Calculated properties

ordered AlSe₀.₅S₀.₅, neutral Se vacancy (V_Se) in a sheet, 36-atom cell, from the pure elements; DFT (PBEsol); defect formation energy 2.69 eV
Hf₄CN₃ (#65), neutral Hf vacancy (V_Hf) (next to 1 C and 5 N), 32-atom cell, from the pure elements; PET-MAD-S 1.6 (machine-learned potential); defect formation energy 2.62 eV
ordered Si₀.₅Ge₀.₅ (#8), neutral Si antisite on the Ge site (Si_Ge) (site 4 of 6), 36-atom cell, Si-rich; MACE-MPA-0 (machine-learned potential); defect formation energy -0.01 eV
wurtzite CdSe, neutral Se vacancy (V_Se), 36-atom cell, Cd-rich; DFT (PBEsol); defect formation energy 1.51 eV
Ti₃HfCN₃ (#160), neutral N vacancy (V_N) (site 3 of 3), 32-atom cell, from the pure elements; DFT (PBE); defect formation energy 2.49 eV
gallium phosphide GaP (#166), neutral Ga vacancy (V_Ga), 28-atom cell, Ga-rich; DFT (PBEsol); defect formation energy 2.89 eV
Zr2SeTe3 (P3m1), neutral Cu interstitial, 24-atom cell, from the pure elements; PBE+D3(BJ); defect formation energy 0.30 eV
ordered Sc₀.₂₅In₀.₂₅Al₀.₅N (#10), neutral In antisite on the Al site (In_Al) (site 1 of 2), 32-atom cell, from the pure elements; DFT (PBEsol); defect formation energy 3.57 eV
Sn₅SiGe₆ (#157), neutral Sn vacancy (V_Sn) (site 2 of 2), 36-atom cell, from the pure elements; r2SCAN meta-GGA (remark: doubtful); defect formation energy 2.03 eV
ordered In₀.₅Ga₀.₅P₀.₅As₀.₅ (#156), neutral In vacancy (V_In), 36-atom cell, from the pure elements; DFT (PBE); defect formation energy 3.57 eV
ordered Ge₀.₄Si₀.₆ (#2), neutral Ge vacancy (V_Ge) (next to 1 Ge and 3 Si), 30-atom cell, Ge-rich; DFT (PBEsol) (remark: doubtful); defect formation energy 3.21 eV
tetragonal perovskite BaTiO₃, neutral Ba vacancy (V_Ba), under -1% of biaxial strain in the (001) plane, 40-atom cell, from the pure elements; DFT (PBE); defect formation energy 8.13 eV